Calculated properties

r²SCAN predicts that F at the Ru(0001)/TiN(111) coincidence interface with N-terminated TiN (substituting for Ru 0.6 Å from the interface plane, one solute atom per 1.01 nm², matched at 16:13 surface cells, rotated by 13.9°, TiN strained by 0.3% and 0.3%) (remark: not checked against measurements; an idealized interface, with no sites tried inside the TiN) has a segregation energy from a substitutional site in bulk Ru (negative if bound) of -2.03 eV.